First-principles data

Formula, System, Theory, Remark, ⁶⁷Zn C_Q [MHz]
amorphous InGaZnO4 of low density (5.53 g/cm³), "Zn atom (bonded to 4 O; to 5 O without the defect; 3.69 Å from the defect) at interstitial H (charge +1; as a hydroxyl; nearest metals Zn at 2.4 Å, In at 2.6 Å, In at 2.7 Å, Ga at 2.9 Å and In at 3.4 Å)", HSE06 on r2SCAN geometries, such values missed their lab check; a learned potential made the glass; includes a lasting rearrangement of the glass, 18.1